First-principles data

ωB97M-V/C-PCM//B3LYP-D4 run on Si–F bond cleavage in SiH3-F by H2O in aqueous solution, +3 explicit H2O, pure H2O, associative (remark: this method missed its lab check; the change with temperature is unreliable) finished: lg(k/s⁻¹) per bond from Eyring theory in pure H2O at 80 °C = 0.9, lg(k/s⁻¹) per bond from Eyring theory in pure H2O at 160 °C = 1.8
ωB97M-V/C-PCM//B3LYP-D4 run on HF2⁻-mediated Si–O bond scission in the SiO2 model cluster Si(OH)3-OSi(OH)3 in water, 3 additional explicit water molecules, 1 M etchant, associative mechanism (remark: this method missed its lab check; the change with temperature is unreliable) finished: log10 of the per-bond transition state theory rate in s⁻¹ at 80 °C in 1 M etchant = 5.1